Computed values

In$_3$Ir$_2$TiZr$_2$ (Amm2)
functional: DFT-PBEsol
bulk modulus: 141 GPa

AuV$_4$C$_2$S (P$\bar{6}$m2), neutral antisite sulfur on the gold sublattice (S$_{Au}$), supercell size: 32 atoms
functional: hybrid DFT (HSE06)
density of states within about 0.4 eV of the Fermi level: 0.454 states/eV per atom

ZnFrAs (P$\bar{6}$m2), (11$\bar{2}$0) face, film 8.5 angstroms in thickness
functional: r2SCAN+SOC
electron affinity: 1.95 eV

Ti3B4 (Immm), (010) surface, 8.1 Å film
functional: DFT-PBEsol
surface energy: 3.90 J/m²

ZnPt$_2$LaSi (P4/nmm)
functional: rev-vdW-DF2
density of states within about 0.2 eV of the Fermi level: 0.725 states/eV per atom

Hg$_2$CdZnTe$_4$ (P$\bar{4}$2m)
functional: DFT (LDA)
remark: doubtful: it includes the strain energy of another functional's geometry
energy of mixing from ZnHg3Te4 and ZnCd3Te4 in the P-43m structure: 1.637 meV/atom

Ag$_4$Sr$_2$SbAs$_3$ (C222), germanium atom occupying an arsenic lattice site (Ge$_{As}$) (8-fold site), site fraction 1/9
functional: hybrid DFT (HSE06)
density of states within about 0.4 eV of the Fermi level: 0.212 states/eV per atom

Ga2Al3As5 (Cm), (010) surface, 8.0 Å film
functional: vdW-DF3-opt2
remark: doubtful: it includes the strain energy of another functional's geometry
surface energy: 0.82 J/m²

LuLi$_2$KSb$_2$ (P$\bar{3}$m1), (11$\bar{2}$0) face, film 6.9 angstroms in thickness
functional: HSEsol
theoretical smallest direct gap: 1.504 eV

AlGa$_4$Sc$_3$As$_8$ (Pm)
functional: hybrid DFT (HSE06)
mean distance from Sc to its 4 nearest neighbours: 2.606 Å

SnIn2GeP4 (Fmm2), neutral In-on-Sn antisite, 32-atom cell
functional: DFT (r2SCAN)
mean outward shift of the defect site's first shell of neighbours: -0.034 Å
largest shift of a host atom: 0.196 Å

K3Ag3Sb2 (R-3m)
functional: DFT (r2SCAN)
lattice constant a: 6.147 Å
lattice constant c: 22.80 Å